{"formula": "clean m-ZrO2(-111)", "case": "surface Zr atom (bonded to 6 O and H; 1.4 Å below the adsorbate-free surface's top heavy atom) beside intact adsorbed SiHMe3, coverage 0.75 per nm²", "xc": "r²SCAN ΔSCF on r²SCAN+rVV10 geometries", "remark": "its lab check passed, but had no case like this; its calibration, in a metal, may not carry over; at best metastable, as a reacted form is lower; less sure for a transition metal in a compound", "Zr 3d5/2 core ionization energy (relative to the vacuum level of the surface with no adsorbate, calibrated using one experimental peak) [eV]": 186.72}